{"compound": "wurtzite Zn0.67Mg0.33O with In on 4.17% of the cation sites and compensating vacancies on 2.08% of the cation sites", "system": "stress-free, one quasi-random Zn29Mg16In2O48 cell, single domain", "method": "r2SCAN+rVV10", "C33 at fixed internal atomic coordinates [GPa]": 276}